DFT results

We ran DFT-LDA on spherocobaltite (CCoO3) (remark: in its own antiferromagnetic order) and found that its magnetic moment is 0.00 μB per atom.